DFT results

PET-OMAD-S (machine-learned potential) run on Hf4 Ti1 Zn5 (No. 123) finished: stiffness matrix element C44 = 79.67 GPa, VRH Poisson's ratio = 0.348, polycrystalline P-wave velocity = 4.008 km s⁻¹, polycrystalline transverse sound velocity = 1.935 km s⁻¹, Debye temperature derived from elastic moduli = 252.5 K
HSE06 run on Mo1 Rh2 (No. 62), (001) slab, 8.2 Å film (remark: doubtful: it includes the strain energy of another functional's geometry) finished: E_surf = 2.99 J m-2